Computed values

According to PBEsol, Mg3 cluster adsorbed on clean TaC(100) (lowest form found, unreacted with the surface) (remark: the same calculation in r2SCAN+rVV10 missed its lab check) has a cluster binding energy per atom vs. separated adatoms on the surface (positive = bound) of 0.46 eV, an energy required to detach a single atom from the cluster onto the bare surface as an isolated adatom of 0.75 eV, an energy per atom above the bulk-metal reference of 0.04 eV and an E_b = (E_slab + n E_atom − E_cluster/slab)/n of 1.68 eV.

At the r2SCAN on r2SCAN+rVV10 geometries level, a Cl atom (in Cl5W; bonded to W; Cl-W 2.31 Å) of reacted WCl6 (split into Cl5W (on O and Zr) and Cl (on Zr)) on pristine (-111) facet of m-ZrO2 (coverage 0.75 per nm²) (remark: other products may be lower) shows a ground-state q_Bader(Cl) of -0.46 e.

At the ωB97M-V/SMD//B3LYP-D4 level, In–O bond cleavage in In(OH)2(H2O)-OIn(OH)2(H2O) (a cluster model of In2O3) by H3PO4 in aqueous solution (3 further explicit waters, etchant at 1 mol/L, a path on which the metal first binds the new group) (remark: this method missed its lab check; includes the metal's uptake of water; the metal may hold too few waters; forms with a further bridge, which can be much lower, were left out) shows a relative electronic energy of IM1 with the bond uncleaved and a new non-water group on the metal center (separated reactants as zero) of -206.9 kJ/mol, an electronic energy of the second transition state relative to the separated reactants, In-O forms and H transfer of -173.2 kJ/mol and an electronic energy of TS3 (In-O bond cleavage) relative to the separated reactants of -161.8 kJ/mol.

At the RPBE-D3//r2SCAN+rVV10 level, hexafluorobutadiene adsorbed on bare wurtzite ZnO(10-10) (coverage 0.75 per nm², intact) (remark: not checked against measurements; a bond of the surface opens) shows an adsorption energy, defined as E(adsorbate/surface) − E(surface) − E(free adsorbate) of -1.63 eV.

According to PBE0-D4//rev-vdW-DF2, gaseous CuC7H12N3 in the saturated vapor over solid Cu2(C7H12N3)2 (C7H12N3 has SMILES C1CN=C2[N-]CCCN2C1) (molecular crystal, space group P21/c, 2 formula units per primitive cell) (remark: the same calculation in rev-vdW-DF2 missed its lab check on differences between like compounds; melting and decomposition are ignored; this method overstates metal-organics' vapor pressures, on average over tenfold) has a vapor mole fraction y_i at P_sat = 1 Torr of 3.3e-14.

According to r2SCAN on r2SCAN+rVV10 geometries, an N atom (bonded to 2 C and Si, and to Ti of the surface) of intact adsorbed trimethyl(pyrrolidino)silane on TiO2(001) (anatase, hydroxylated, terminal OH at 4.7 nm⁻²) (coverage 0.78 per nm²) (remark: the real surface's full reconstruction is left out; at best metastable, as a reacted form is lower) has a ground-state q_Bader(N) of -1.42 e, a Bader charge on N in the core-hole state, including the charge of the hole of -1.29 e and a screening electrons gained by the adsorbate with the core hole (Bader count, which overstates charge transfer) of 0.19.

At the optB88-vdW//rev-vdW-DF2 level, PF3 adsorbed on Ni-terminated δ-Ni2Si(100) (axes b < a < c) precovered with 1.9 PF3 per nm² (1.05 nm² cell) (remark: the same calculation in rev-vdW-DF2 missed its lab check on clean surfaces) shows an energy of adsorption (negative = exothermic) of -1.63 eV and a ΔΔE_ads vs. clean surface (positive = weaker binding) of 0.00 eV.

At the r2SCAN level, W solute in Ni3Si [Pm-3m, cubic] (rich limits set by the pure elements or spontaneous vacancies, ignoring other compounds) (remark: this method missed its lab check; this route is in doubt) shows a Q (V_Ni mechanism, equilibrium, Ni-rich, from the most stable site) of 4.18 eV and a Si-rich equilibrium activation enthalpy of diffusion via V_Ni, with its most stable site as the zero of energy of 1.75 eV.

According to r2SCAN+rVV10, the reaction Ta-N + H2 → Ta-H + H-N of one molecule with one Ta-N bond in Ta3N5 glass (at one 2.15 Å bond picked as typical, with the attacked Ta bonded to 6 N, and the leaving N to 4 Ta at angles of 77°, 103° and 163° to the bond) (remark: a learned potential made the glass; the attacked bond doesn't fully break) has a ZPE correction to the TS energy (relative to the gas-phase molecule and the empty glass) of 0.18 eV and a zero-point vibrational energy correction to the reaction energy (isolated molecule and bare glass as reactants) of 0.25 eV.

At the PBEsol level, the band of the C-H stretch of CH2 bonded to two C (mixed with the symmetric C-H stretch of CH2 bonded to two C; one mode per cell) at the reacting site after the step O-H* + Ir(EtCp)(cod) → O-Ir(cod)* + EtCpH (cod = 1,5-cyclooctadiene) on OH-terminated α-cristobalite SiO2(101) with 4.9 single Si-OH groups per nm² (1.6 nm² cell) (remark: another conformer than in r2SCAN+rVV10; the product may have lower forms) shows a mean internuclear distance r of the bonds taking part in the stretch of 1.109 angstrom.

At the PBEsol ΔSCF on r2SCAN geometries level, an O atom (bonded to 4 Hf at 2.09 to 2.69 Å; 2.5 Å from the defect's centre; 4.3 Å into the monoclinic HfO2(010) from the electrode's outer plane) at interstitial F (1.9 Å into the monoclinic HfO2(010) from the electrode's outer plane) in a stack of monoclinic HfO2(010) film contacted on both sides by Pt(111) (remark: atoms' shifts narrowly missed their lab check; one small model of the interface; the shift's zero is unsure by a few tenths of an eV) shows an oxygen 1s core-electron binding energy relative to its average between 3 and 5.5 Å from the metal in defect-free monoclinic HfO2(010) of -0.05 eV, an initial-state part of the O 1s XPS chemical shift, measured from the mean line position 3–5.5 Å away from the metal in (010)-oriented monoclinic HfO2 with the defect absent of -0.04 eV and a final-state relaxation contribution to the O 1s binding energy shift relative to the average for atoms 3 to 5.5 Å from the metal in pristine monoclinic HfO2(010) of -0.01 eV.

At the r2SCAN with HSE06 band edges + a polaron self-interaction correction level, Er substituting for Al in rhombohedral AlF3 shows a no-phonon line energy for electron trapping by the defect in charge state +1 of 8.67 eV, a relaxation energy for electron capture in charge state +1 of 2.58 eV, an average phonon energy for electron capture in charge state +1 of 64 meV, a Huang–Rhys factor S (lower bound, electron capture, q = +1) of 40.6, a classical nonradiative multiphonon (NMP) barrier for electron capture in charge state +1 of 3.58 eV and a PL FWHM (300 K, electron capture, initial charge +1) of 1.04 eV.